## BaRh2Zn [R3m], neutral Rh-on-Zn antisite, 32-atom cell, from the pure elements
r2SCAN meta-GGA results
defect formation energy: 0.89 eV

## Hf₂SnS₅Te [#156], neutral Hf vacancy (V_Hf) (3-fold site), 36-site supercell
r²SCAN+D3(BJ) results
average nearest-neighbor outward relaxation at the defect site: -0.053 Å
displacement d_max of the most displaced host atom: 0.383 Å

## ordered Ba₀.₇₅Ca₀.₂₅ [#123], neutral interstitial Ne atom (Neᵢ), 32-site supercell
DFT (PBEsol) results
density of states N(E) averaged over approximately EF ± 0.4 eV: 1.467 states/eV per atom

## K₂LiScCl₆ [#87]
r2SCAN meta-GGA results
cell volume per atom: 24.8 Å3/atom

## SrNiSO2 [Cmcm]
DFT (PBEsol) results
highest phonon frequency at q = 0 for the cell used in the calculation: 578.1 1/cm

## PtAuAg2 [R-3m], (11-20) surface, 5.6 Å film
PET-OMat-S (machine-learned potential) results
surface energy per unit area: 1.14 J/m2

## K₂CeAg₂S₄ [#12]
DFT (PBEsol) results
remark: doubtful
direction-averaged hole mass mh (harmonic mean): 1.062 m_0

## calcium metastannate [#148], (101̄1) facet, 4.5 Å slab
DFT (PBEsol) results
calculated smallest valence-to-conduction band gap at the same k-point: 2.560 eV

## Tl₂PdClBr₃ [#38]
r2SCAN meta-GGA results
cell volume per atom: 33.8 Å3/atom

## MgZrGe₂O₇ [#5], neutral interstitial O (Oᵢ), 33-site supercell, all Δμ = 0 relative to the elemental phases
HSE06 hybrid DFT results
defect formation energy: 2.92 eV

## NiAl12 [Im-3]
r2SCAN meta-GGA results
density of states N(E) averaged over approximately EF ± 0.4 eV: 0.371 states/eV per atom

## ZrI2Cl [Amm2], F substituting for Cl, 25% F
HSE06+D3(BJ) results
calculated largest Eg near the Fermi energy: 0.998 eV
calculated HOMO-LUMO gap: 0.840 eV

## Na₂SiTeO₆ [#146], Cl on the O site (Cl_O) (4-fold site), 1 of 24 replaced
HSE06 hybrid DFT results
lattice parameter a: 5.044 Å
unit-cell parameter c: 16.63 Å
relative change in volume per atom: 7.044 %

## YCu₄Al₂ [#139]
DFT (PBEsol) results
ΔEf: -0.36 eV per atom

## CsKNaP [#164], (101̄0) facet, 4.5 Å slab
HLE16 results
conduction band minimum below the vacuum level: 1.39 eV

## YGe [#62]
HSE06 hybrid DFT results
calculated Eg: 0.00 eV
lab value: YGe (Cmcm): band gap 0 eV (metallic, no gap)